Calculated properties

Calculations on a single W adatom on Cu(100) with 0.25 ML Cr substituted into the top layer with transition-state theory on r²SCAN+rVV10 (remark: not checked against measurements; the adatom is metastable, as it's lower once it enters or rearranges the surface; functionals disagree on its spin; the added element's arrangement is assumed; the prefactor is assumed, and may be tenfold off) yield a rate constant kex(25 °C) per path for exchange with a surface atom of 2000 s⁻¹, a rate constant kex(100 °C) per path for exchange with a surface atom of 210000 s⁻¹, a rate constant kex(250 °C) per path for exchange with a surface atom of 4.3e+07 s⁻¹ and a rate constant kex(400 °C) per path for exchange with a surface atom of 8.8e+08 s⁻¹.